First-principles data

Q: What does DD-r2SCANH with spin-orbit coupling give for monoclinic Mg₅SSe₃Te in P2₁, No. 4?
A: The excess of the smallest direct bandgap over the fundamental bandgap at the DD-r2SCANH level is 0.00 eV.

Task: estimate the the study of adsorption in HSE06 (starting from r2SCAN's structures) result for the (0001) surface plane of rhombohedral Cu₄Ga₂Ni₂Zn₅ in R3̄m, No. 166.
Answer: ΔE_H* (HSE06) -0.35 eV, adsorption energy E_ads of CO calculated with the HSE06 hybrid functional -1.22 eV and ΔE_ads(H) − ΔE_ads(CO) (HSE06) 0.87 eV

Task: estimate the r²SCAN result for the (131) surface plane of orthorhombic Sb₃Ti₂Zn in Fmm2, No. 42.
Answer: Ead of H using r²SCAN 0.13 eV, DFT-r2SCAN CH₃ adsorption energy 0.69 eV and ΔE(H*) − ΔE(CH₃*) computed with r2SCAN -0.57 eV

Task: estimate the r2SCAN+U result for NiRh2O4 in Imma.
Answer: energy gain of the FM state over the most stable alternative spin configuration -4 meV per magnetic atom

Task: estimate the r²SCAN result for the (20-21) surface of MgPt2Si in P63/mmc.
Answer: E_surf 1.49 J/m^2

Task: estimate the r²SCAN result for monoclinic Ca₃CdO₄ in P2/c, No. 13.
Answer: shear modulus G 71 GPa and Young's modulus E 179 GPa

Q: What does r²SCAN give for orthorhombic N₅Ti₂W₃ in Amm2, No. 38?
A: The K0 is 364 GPa.

Task: estimate the r2SCAN+rVV10 result for triclinic AlGaGeO₅ in P1̄, No. 2.
Answer: volume per atom 10.0 Å³ per atom

Task: estimate the r2SCAN+rVV10 result for tetragonal Ac₂C₂N in P4/nmm, No. 129.
Answer: density ρ 8.22 g/cc, ΔE vs. competing phases 89 meV atom⁻¹, cohesive energy 6.19 eV per atom and density of states at the Fermi level 0.22 per eV per atom

Q: What does GGA-PBEsol give for the (210) surface plane of orthorhombic CoSiTa in Pnma, No. 62 (without spin polarization)?
A: The E_surf is 2.88 J/m^2.

Q: What does r²SCAN give for Zr3O2 in P-3m1?
A: The density ρ is 7.02 g/cc, the cohesive energy is 6.64 eV per atom and the density of states at the Fermi level is 0.324 per eV per atom.

Q: What does r2SCAN+rVV10 give for the (10-14) surface of LaPaC2 in R-3m?
A: The E_surf is 1.00 J/m^2.

Task: estimate the r²SCAN result for triclinic FeNNi₇ in P1, No. 1.
Answer: shear modulus G 78 GPa and Young's modulus E 208 GPa

Q: What does r²SCAN give for trigonal NO₂Ti₂ in P3̄m1, No. 164?
A: The density ρ is 4.35 g/cc, the cohesive energy is 6.60 eV per atom and the density of states at the Fermi level is 0.428 per eV per atom.

Q: What does r2SCAN+rVV10 give for tetragonal Ge₂Si in P4₂/ncm, No. 138?
A: The shear modulus G is 51 GPa and the Young's modulus E is 125 GPa.

Task: estimate the r2SCAN+U result for LiAg3W2O8 in Pnnm.
Answer: ΔHf -1.61 eV per atom